Calculated properties

Q: What does r2SCAN+rVV10 give for HfCl2IBr (Pc)?
A: The formation energy from the elements is -1.87 eV/atom.